Computed values

vdW-DF-cx run on B4Co3FeNi4 (Amm2) (remark: doubtful: it includes the strain energy of another functional's geometry) finished: energy of mixing from FeNiB and CoNiB in the Fmmm structure = 4.019 meV/atom
vdW-DF-cx run on B4CoFe3Ni4 (Amm2) (remark: doubtful: it includes the strain energy of another functional's geometry) finished: energy of mixing from FeNiB and CoNiB in the Fmmm structure = 6.416 meV/atom